Computed values

formula	symmetry	functional	remark	result
Ga15PbSnSb15	R3m	r2SCAN+rVV10	-	ΔE vs. competing phases 26 meV atom⁻¹
KNa3GeNb2TeO12	C2/m	r2SCAN	-	ΔHf -2.12 eV atom⁻¹
LiMoN2	P63/mmc	r2SCAN	the magnetic order is undecided	magnetic moment 0.07 μ_B/atom
Nb7VO20	Immm	PBEsol	-	ΔHf -2.62 eV atom⁻¹